{"formula": "SrLuReH6", "sg": "F-43m, No. 216", "xc": "HSE06", "calculated band gap E_g [eV]": 3.02}
{"formula": "CsHgScS3", "sg": "Cmcm", "xc": "HSE06", "calculated band gap E_g [eV]": 2.98}
{"formula": "RbKO2", "sg": "P-62m, No. 189", "xc": "HSE06", "calculated band gap E_g [eV]": 3.82}
{"formula": "sodium ditungstate", "sg": "P-1, No. 2", "xc": "r2SCAN+rVV10", "calculated band gap E_g [eV]": 4.07}
{"formula": "Ga2SiAsSe2", "sg": "P3m1, No. 156", "xc": "G0W0 with spin-orbit coupling", "calculated band gap E_g [eV]": 1.58}
{"formula": "Na2CdSnS4", "sg": "Pc, No. 7", "xc": "r²SCAN", "calculated band gap E_g [eV]": 2.54}
{"formula": "ZnBe3Te4", "sg": "P-4m2", "xc": "HSE06", "calculated band gap E_g [eV]": 2.65}
{"formula": "Tl3NbS4", "sg": "I-43m, No. 217", "xc": "HSE06", "calculated band gap E_g [eV]": 3.13, "experiment": "optical gap 2.5 eV (optical transmittance edge)"}
{"formula": "KTiIO6", "sg": "P312", "xc": "HSE06", "calculated band gap E_g [eV]": 3.79}
{"formula": "Sr2C6P", "sg": "P-3m1, No. 164", "xc": "r2SCAN+rVV10", "calculated band gap E_g [eV]": 0.00}
{"formula": "SrYCuSe3", "sg": "Cmcm, No. 63", "xc": "HSE06", "calculated band gap E_g [eV]": 1.91}
{"formula": "YSc2Se3Cl3", "sg": "Pmmn, No. 59", "xc": "DD-r2SCANH with spin-orbit coupling", "calculated band gap E_g [eV]": 3.15}
{"formula": "La4PoO4Se", "sg": "P4/mmm, No. 123", "xc": "r2SCAN+rVV10", "calculated band gap E_g [eV]": 1.97}
{"formula": "BaAlF5", "sg": "P212121", "xc": "r²SCAN", "calculated band gap E_g [eV]": 8.69}
{"formula": "Zn(SCN)2", "sg": "Fdd2, No. 43", "xc": "r²SCAN", "calculated band gap E_g [eV]": 4.66}
{"formula": "K2NaVF6", "sg": "Fm-3m", "xc": "r2SCAN+U", "calculated band gap E_g [eV]": 1.78}
{"formula": "Cd2PtTe2Br4", "sg": "P-3m1", "xc": "HSE06", "calculated band gap E_g [eV]": 1.26}
{"formula": "lithium hydride", "sg": "P-6m2, No. 187", "xc": "r²SCAN", "calculated band gap E_g [eV]": 2.44}
{"formula": "NaIrSnH6", "sg": "F-43m, No. 216", "xc": "DD-r2SCANH with spin-orbit coupling", "calculated band gap E_g [eV]": 2.55}
{"formula": "Mg3TaON3", "sg": "Cm, No. 8", "xc": "HSE06", "calculated band gap E_g [eV]": 2.05}
{"formula": "Lu2PtH2Se", "sg": "R3m, No. 160", "xc": "HSE06", "calculated band gap E_g [eV]": 0.00}
{"formula": "LiYCl4", "sg": "I41/a, No. 88", "xc": "HSE06", "calculated band gap E_g [eV]": 5.95}
{"formula": "AgInSiTe4", "sg": "I-4, No. 82", "xc": "HSE06", "calculated band gap E_g [eV]": 1.86}
{"formula": "CsTl2TaSe4", "sg": "I-42m, No. 121", "xc": "HSE06", "calculated band gap E_g [eV]": 3.05}